orthorhombic CoLa2O4 by r²SCAN+U → net magnetic moment μ 0.0 μ_B/atom
tetragonal Cu3SiO4 (space group No. 121) by r²SCAN+U → net magnetic moment μ 0.0 μ_B/atom
trigonal Cu2YP2 (space group No. 164) by r2SCAN meta-GGA → net magnetic moment μ 0.0 μ_B/atom
triclinic Fe9Ca4O17 (space group No. 1) by r²SCAN+U (remark: the magnetic order is undecided) → net magnetic moment μ 0.0 μ_B/atom
AuScO2 (space group R-3m) by HSE06 hybrid DFT → net magnetic moment μ 0.0 μ_B/atom
triclinic CsGeTaS5 (space group No. 2) by r²SCAN+rVV10 → net magnetic moment μ 0.0 μ_B/atom
hexagonal GaTi4C2 (space group No. 194) by r2SCAN meta-GGA → net magnetic moment μ 0.0 μ_B/atom
TiGeSb (space group P4/nmm) by r²SCAN+rVV10 → net magnetic moment μ 0.0 μ_B/atom
orthorhombic Co4Y3 (space group No. 71) by r2SCAN meta-GGA → net magnetic moment μ 0.0 μ_B/atom
monoclinic Cu5Se4O12Cl2 (space group No. 14) by r²SCAN+U → net magnetic moment μ 0.0 μ_B/atom
orthorhombic Au3NiY4 (space group No. 25) by r2SCAN meta-GGA → net magnetic moment μ 0.0 μ_B/atom
KCuHfS3 (space group Cmcm) by r²SCAN+rVV10 → net magnetic moment μ 0.0 μ_B/atom
orthorhombic La2Ba2O5 (space group No. 62) by HSE06 hybrid DFT → net magnetic moment μ 0.0 μ_B/atom
rhombohedral Fe3MnSi4 (space group No. 146) by r2SCAN meta-GGA → net magnetic moment μ 0.6 μ_B/atom
monoclinic KSi6O2N7 (space group No. 8) by HSE06 hybrid DFT → net magnetic moment μ 0.0 μ_B/atom
zircon-type hafnium silicate by HSE06 hybrid DFT → net magnetic moment μ 0.0 μ_B/atom